formula & symmetry & functional & remark & result \\
\hline
tetragonal Ru$_3$MnSi$_2$ & P4/mmm, tetragonal & r2SCAN & - & mean atoms-in-molecules (AIM) basin volume for Mn 10.3 Å3; mean atoms-in-molecules (AIM) basin volume for Ru 15.7 Å3; mean atoms-in-molecules (AIM) basin volume for Si 9.4 Å3 \\
FeAlB & Pmma & r2SCAN & - & mean Bader charge on iron atoms -0.66 e; mean Bader charge on aluminum atoms 2.23 e; mean Bader charge on boron atoms -1.56 e \\
wurtzite-derived magnesium germanium nitride & - & r2SCAN & - & slope of E$_g$ versus pressure 44.1 meV/GPa; calculated bandgap volume deformation potential α$_V$ -7.16 eV; calculated rate of change of the minimum vertical gap with the natural logarithm of volume -7.16 eV; K 162 GPa \\
K3Cu2NiF9 & P-3m1 & HSE06 & - & calculated minimum direct energy gap 3.11 eV \\
tetragonal Ru$_2$YSb$_2$ & I4/mmm, tetragonal & r2SCAN & - & plasma frequency 3.77 eV; root-mean-square Fermi velocity 4.95 ×10⁵ m/s; ρλ 19.7 ×10⁻¹⁶ Ω m²; smallest intraband plasma frequency 3.04 eV; largest intraband plasma frequency 4.90 eV; product of resistivity and electron mean free path along the most favourable axis 12.8 ×10⁻¹⁶ Ω m² \\
Ca2NiNbO6 & P21/m & r²SCAN+U & - & C$_{44}$ 94.7 GPa; C$_{55}$ 28.5 GPa; C$_{66}$ 83.3 GPa; C$_{15}$ 1.0 GPa; C$_{25}$ -8.9 GPa; C$_{35}$ 16.4 GPa \\
Y3Ni7Al2 & R-3m & r2SCAN & metallic, and in good metals electrons carry most of the heat & Pugh's ratio B/G 2.10; speed of longitudinal sound waves 5.62 km/s; transverse wave speed c$_T$ 3.03 km/s; average sound velocity 3.39 km/s; characteristic Debye temperature Θ 410 K; minimum lattice thermal conductivity κ$_{min}$ 1.1 W/(m·K) \\
Sr2Rh3ZnGa4 & P-4m2 & r2SCAN & - & cell volume per atom 19.3 Å^3/atom \\